Calculations on ScZr$_{2}$Co$_{9}$ (R$\bar{3}$m) with DFT-r2SCAN yield a μ$_{0M}$ of 0.84 T and a P(E$_{F}$) of -49 %.
Calculations on CaEuZn$_{2}$Ge$_{2}$ (P$\bar{3}$m1) with DFT-r2SCAN yield a μ$_{0M}$ of 0.62 T and a P(E$_{F}$) of 88 %.